Computed values

dehydrated a-SiO2 surface carrying free OH groups (1.4 per nm²) alongside strained, exposed Si atoms, C atom (in CH3; bonded to 3 H, and to Si of the surface) of reacted AlMe3 (split into C2H6Al (on O) and CH3 (on Si)), adsorbed at an areal density of 0.69/nm² by r2SCAN on r2SCAN+rVV10 geometries (remark: one small patch, and a learned potential made the glass; the surface is metastable, as it has a lower form; other products may be lower) → Bader effective charge of carbon in the ground state -0.83 e, final-state Bader charge of C, including the core-hole charge -1.46 e, core-hole-induced increase in the adsorbate's Bader electron count (overestimates CT) 0.21